PET-MAD, anharmonic (SCPH), on a structure that the potential relaxed and DFT didn't run on Ca₃SnO in R3̄m, No. 166, temperature: 300 finished: static ω_min in the supercell (SCPH, ML potential, T = 300 K) = 44 cm⁻¹, static-limit frequency of the lowest-lying mode that doubles the unit cell, from SCPH at 300 K with a machine-learned force field = 44 cm⁻¹, static ω(Γ) of the lowest optical mode, if IR-active, at T = 300 K (SCPH, MLIP) = 74 cm⁻¹, SCPH anharmonicity parameter σ at T = 300 K with quantum nuclear motion, using a machine-learning interatomic potential = 0.22, F_vib(300 K, SCPH, MLIP) = -9.8 meV atom⁻¹, dynamical stabilization temperature (SCPH, machine-learned potential) = 0.0 K
PET-MAD, anharmonic (SCPH) (on a structure that the potential relaxed and DFT didn't) run on Li2SnF4 in C2/m, temperature: 300 finished: static ω_min in the supercell (SCPH, ML potential, T = 300 K) = 26 cm⁻¹, static-limit frequency of the lowest-lying mode that doubles the unit cell, from SCPH at 300 K with a machine-learned force field = 31 cm⁻¹, static ω(Γ) of the lowest optical mode, if IR-active, at T = 300 K (SCPH, MLIP) = 56 cm⁻¹, anharmonicity measure σ^A at 300 K (SCPH, MLIP) = 0.35, F_vib(300 K, SCPH, MLIP) = 13.1 meV atom⁻¹, dynamical stabilization temperature (SCPH, machine-learned potential) = 0.0 K